Computed values

Within HSE06+D3, trigonal Ca2PbCl6 [P-31m] (under biaxial strain of -1.5% in the (0001) plane) is found to have a strain perpendicular to the (0001) plane of 1.481 %.

36H-silicon carbide (under biaxial strain of -2.25% in the (0001) plane) was studied in HSE06, where its strain perpendicular to the (0001) plane equals 0.478 %.

Within PBEsol, trigonal CrVZrN3 [P3m1] (under biaxial strain of +1.5% in the (0001) plane) is found to have a strain perpendicular to the (0001) plane of -1.246 %.

hexagonal Nb4GaC3 [P63/mmc] (under biaxial strain of +1.6% in the (0001) plane) was studied in r2SCAN, where its strain perpendicular to the (0001) plane equals -1.265 %.